Formula & Case & Method & Remark & ¹⁷O quadrupole coupling C_Q (eQV_zz/h) [MHz] \\
\hline
amorphous-phase InGaZnO$_4$ & O atom (bonded to 2 Ga and 1 Zn; 3.92 Å from the defect) at interstitial H (charge -1; as a hydroxyl; nearest metals Zn at 2.4 Å, Ga at 2.5 Å, Ga at 2.7 Å, Zn at 2.9 Å and Zn at 2.9 Å) & LAK on r2SCAN geometries & such values missed their lab check; a learned potential made the glass; it may ionize in a larger cell; metals trap two of the electrons, and in HSE06 such forms are almost never as stable as charge +1 & 4.20 \\